Simulation summary

r²SCAN predicts that TaMg₇ [Fm3̄m, #225] (remark: doubtful) has a density of states N(E) averaged over approximately EF ± 0.2 eV of 0.335 states/eV per atom.

HSE06@PBE predicts that cubic strontium fluoride [Fm3̄m, #225] has a calculated Eg (direct) of 8.897 eV.

MACE-MPA-0 (machine-learned potential) gives Sn4S5Se3 [Cm] (+1.6% uniaxial strain along [100]) an average volume per atom of 25.6 Å³/atom.

PET-OMat-S (machine-learned potential) predicts that Sn₂AgPt [P3̄m1, #164] (remark: without LO-TO splitting) has a highest optical phonon frequency at Γ of 169 cm⁻¹.

GGA-PBEsol gives fcc nickel a crystallographic density Dx of 9.354 g/cc, a mean NN distance of 2.452 Å, a lattice constant a of 3.467 Å and a ⟨dNN⟩ (Ni site, 12-fold coordination) of 2.452 Å. When it is measured, the density is 8.9 g/cm³ (cubic, 293 K) and a = 3.524 Å (fcc).

GGA-PBE predicts that Pb5C3 [Pmm2] has an average volume per atom of 23.8 Å³/atom.

GGA-PBEsol predicts that CrFe4 [C2/m] (+2.4% uniaxial strain along [001]) (remark: doubtful) has a total magnetic moment per atom of 1.63 μ_B/atom.

PET-MAD-S 1.6+D3(BJ) (machine-learned potential) predicts that Zr₃Hf₂O₁₀ [R3̄m, #166] (at 2 GPa) has an average volume per atom of 10.7 Å³/atom.

SevenNet-l3i5 (machine-learned potential) gives AlGaAs2 [Pmn21] a total energy with respect to the Pm-ordered phase of 0.846 meV atom⁻¹.

GGA-PBE gives VMnO₄ [Cmmm, #65] (+2% biaxial strain parallel to (001)) (remark: doubtful) a density of states N(E) averaged over approximately EF ± 0.2 eV of 0.439 states/eV per atom, a DOS spin polarization near EF of 10.69 % and an E(ε) − E(0) of 7.728 meV atom⁻¹.

SevenNet-l3i5 (machine-learned potential) predicts that Mo₃ZrSi₈ [C222, #21] has a lowest ω_opt(Γ) (< 0 if imaginary) of 96.55 cm⁻¹.

GGA-PBE predicts that B1 silver fluoride (+2.25% biaxial strain parallel to (001)) has an E(ε) − E(0) of 1.587 meV atom⁻¹ and an average in-plane stress (tensile positive) of 0.750 GPa.

PET-OMat-S (machine-learned potential) predicts that indium monosulfide (InS) [I4/mcm, #140] (uniaxially strained by +1.5% along [110]) has an E(ε) − E(0) of 0.464 meV atom⁻¹ and a uniaxial tensile stress (negative in compression) of 0.371 GPa.

WC gives thorium hexaboride (ThB₆) [Pm3̄m, #221] a density of states N(E) averaged over approximately EF ± 0.2 eV of 0.231 states/eV per atom.

LDA predicts that ZnRbCO₃F [P6̄m2, #187] has a lowest ω_opt(Γ) (< 0 if imaginary) of -391.9 cm⁻¹.

r²SCAN predicts that Ti₃HfO₈ [C2/m, #12] ([001]–[010] shear strain: +2.4%) (remark: doubtful) has a conduction-band effective mass of 1.00 m0.